{"formula": "O-modified Ge(100) (1.6 O atoms/nm² added to the clean p(2×2) buckled-dimer surface)", "case": "recoil ejection of GeO from the surface, whole-group outward normal kick of GeO (shared ligands counted), surface bonds 3 Ge-Ge + 1 Ge-O + 1 O-Ge, Ge depth 0.82 Å below the highest atom, 1.28 nm² cell at 0 K", "xc": "r²SCAN", "remark": "Bader's method divides the host's own bonds unreliably", "QTAIM charge of the kicked Ge atom prior to the kick [e]": 0.91, "pre-recoil average Bader net charge of the germanium atoms bonded to it [e]": 0.33}